DFT results

With r2SCAN-D4//PBE0-D3(BJ), we obtain for the gas-phase reaction RuOF → RuF + O (remark: not checked against measurements; a ground state's spin is unsure; spin-orbit coupling is treated only roughly) a reaction enthalpy at 298 K of 536.5 kJ/mol.

With DFT-r2SCAN, we obtain for an H atom (of a hydroxyl; nearest O at 0.967 and 2.25 Å; its O has In at 2.24 Å (which has 6 O), In at 2.40 Å (6 O), In at 2.44 Å (6 O)) at an O vacancy holding two H (charge +2; as one H on metal and a hydroxyl; the missing O was bonded to 4 In; nearest metals In at 2.1 Å, In at 2.2 Å, In at 2.3 Å, In at 2.3 Å and In at 3.4 Å) in amorphous In-Ga-Zn oxide (In:Ga:Zn = 10:1:1) (remark: such values missed their lab check, which had only other elements; a learned potential made the glass) a quadrupole coupling C_Q of ²H of 0.301 MHz and a field-gradient asymmetry η of 0.05.